At the DFT (PBEsol) level, a (11$\bar{2}$0) slab of Mg$_2$YCu$_2$Ge$_2$ (R$\bar{3}$m) (4.2 Å film) shows an electronic density of states near the Fermi level (within about 0.2 eV) of 0.524 states/eV per atom.

According to DFT (PBEsol), a (010) slab of MnCoGe (Pnma) (3.7 Å film) has an electronic density of states near the Fermi level (within about 0.2 eV) of 0.822 states/eV per atom, a spin polarisation in the vicinity of the Fermi level of -15.23 % and a maximum local spin moment of 3.247 μ_B.